Simulation summary

C on Si's site near the interface of SiO2 on 4H-SiC(1-100) (2.8 Å into the 4H-SiC from interface 1, at a site bonded to 4 C) was studied in HSE06 (remark: one site in one model; shallow levels aren't counted), where its equilibrium defect charge for any Fermi-level position in the band gap of 4H-SiC equals 0.00 e.